With PBEsol, we obtain for interstitial C at the Σ5 (210)[001] symmetric tilt grain boundary in fcc Cu (one C atom per 0.14 nm² of boundary, pulled along its normal at 0 K with the lateral lattice held, 30-site bicrystal 3.6 Å across at its narrowest with boundaries 12 Å apart, strain counted from the clean bicrystal's length, tension positive) a normal stress (at 0% strain) of -2.4 GPa, a normal stress (at 3% strain) of 4.4 GPa, a normal stress (at 6% strain) of 9.9 GPa, a normal stress (at 9% strain) of 14.0 GPa, a normal stress (at 12% strain) of 17.0 GPa and a normal stress (at 15% strain) of 19.2 GPa.